Computed values

Crystal; System; Theory; Remark; Result
amorphous SiO2 with 4.1 OH per nm²; "reaction O-SiH3* + H2O → O-SiH2(OH)* + H2 (co-reactant's ligand exchange; following O-H* + SiH3(NiPr2) → O-SiH3* + HNiPr2; the grafted Si is bonded to one O of the surface), 1.45 nm² cell"; ωB97M-V//r²SCAN+rVV10 with a CCSD(T) cluster correction; "not checked against measurements; one patch of a glass that a learned potential made"; "adsorption energy before reaction (negative if bound) -0.61 eV; overall reaction energy, from separated reactants to separated products -1.24 eV; reaction energy from separated reactants to adsorbed products, before desorption -1.27 eV; desorption energy of the gas-phase product 0.03 eV"
clean silicon (001) 2×1 surface under an equibiaxial in-plane strain of +3.0%; reaction Si2H6(g) → Si2H5* + H* (dissociative adsorption) at the two atoms of one dimer (bare Si and bare Si), 2.51 nm² surface cell; rev-vdW-DF2//r²SCAN+rVV10; not checked against measurements; "adsorption energy before reaction (negative if bound) -0.61 eV; reaction energy relative to the separated reactants -2.36 eV"